## cubic STO (Pm-3m), cobalt-for-titanium substitution
HSE06 results
d_min(Co–O), q = +3: 1.71 Å
displacement of Co from the lattice site in charge state +3: 0.30 Å
d_min(Co–O), q = +2: 1.76 Å
displacement of Co from the lattice site in charge state +2: 0.05 Å
d_min(Co–O), q = +1: 1.75 Å
displacement of Co from the lattice site in charge state +1: 0.00 Å